Calculated properties

single Cu adatom on TiN(111), with a full layer of O in the places of the next N, and H on one O in three; r2SCAN+rVV10 (remark: the adatom is only metastable, as it can react with the surface; an idealized termination); nearest-neighbour distance to O at the saddle point for the most facile hop: 1.89 Å; adatom z coordinate at the saddle point of the easiest hop, with the clean surface's topmost atom at z = 0: 0.59 Å; q$_{Bader}$ at the saddle point of the easiest hop: 0.25 e; unsigned Hirshfeld spin moment of the adatom in the transition state for the easiest hop: 0.54 μB